First-principles data

* CoNi<sub>2</sub>Pd<sub>2</sub> in R3m, No. 160, on the lattice of CoNi2Cu2: r2SCAN density of states within about 0.2 eV of the Fermi energy 0.900 states/eV per atom, degree of spin polarisation around E<sub>F</sub> -66.39 %, largest atomic spin magnetic moment 1.960 Bohr magnetons
* CoCu in P3m1, No. 156, +1.5% biaxial strain in the (0001) plane: r2SCAN density of states within about 0.2 eV of the Fermi energy 0.556 states/eV per atom, degree of spin polarisation around E<sub>F</sub> -50.86 %, largest atomic spin magnetic moment 1.939 Bohr magnetons
* Ti<sub>3</sub>AlSi in Pm-3m, No. 221: rVV10 density of states within about 0.2 eV of the Fermi energy 0.846 states/eV per atom
* In<sub>2</sub>AlGaSe<sub>6</sub> in R3, No. 146: r2SCAN (remark: doubtful) density of states within about 0.2 eV of the Fermi energy 0.011 states/eV per atom
* RuCoNiSi<sub>6</sub> in P3m1, No. 156, +1.5% biaxial strain in the (0001) plane: LDA density of states within about 0.2 eV of the Fermi energy 0.343 states/eV per atom
* orthorhombic nickel germanide in Pnma, No. 62, +3% biaxial strain in the (001) plane: r2SCAN density of states within about 0.2 eV of the Fermi energy 0.260 states/eV per atom
* MoReS<sub>2</sub>Te<sub>2</sub> in P3m1, No. 156, -1.6% uniaxial strain along [0001]: vdW-DF2 density of states within about 0.2 eV of the Fermi energy 0.456 states/eV per atom
* TaNbC<sub>2</sub> in Pmm2, No. 25, on the lattice of TaNbN2: LDA density of states within about 0.2 eV of the Fermi energy 0.685 states/eV per atom, mean Fermi velocity ⟨v<sub>F</sub>⟩ 4.148 10⁵ m/s
* TiMoSe<sub>2</sub> in P-3m1, No. 164: PBEsol density of states within about 0.2 eV of the Fermi energy 0.757 states/eV per atom, mean Fermi velocity ⟨v<sub>F</sub>⟩ 3.582 10⁵ m/s
* InB<sub>3</sub>P<sub>4</sub> in R3m, No. 160, at 3 GPa: PBE density of states within about 0.2 eV of the Fermi energy 0.201 states/eV per atom
* ZrRu<sub>2</sub>Nb<sub>2</sub>N<sub>5</sub> in Imm2, No. 44: PBE density of states within about 0.2 eV of the Fermi energy 0.524 states/eV per atom
* IrCu<sub>3</sub> in Cmmm, No. 65: r2SCAN density of states within about 0.2 eV of the Fermi energy 0.522 states/eV per atom, mean Fermi velocity ⟨v<sub>F</sub>⟩ 5.470 10⁵ m/s
* Si<sub>3</sub>Ge<sub>2</sub>Sn in P3m1, No. 156: PBE density of states within about 0.2 eV of the Fermi energy 0.069 states/eV per atom
* Fe<sub>3</sub>CoB<sub>4</sub> in Pm, No. 6: WC density of states within about 0.2 eV of the Fermi energy 0.683 states/eV per atom, degree of spin polarisation around E<sub>F</sub> -72.71 %, largest atomic spin magnetic moment 1.310 Bohr magnetons
* W<sub>4</sub>VN<sub>5</sub> in I4/m, No. 87, at 3 GPa: PBEsol density of states within about 0.2 eV of the Fermi energy 0.538 states/eV per atom, degree of spin polarisation around E<sub>F</sub> 54.34 %, largest atomic spin magnetic moment 1.720 Bohr magnetons
* NbMoAs2 in P-6m2, +3.6% shear strain between [1-100] and [11-20]: PBE+SOC density of states within about 0.2 eV of the Fermi energy 0.708 states/eV per atom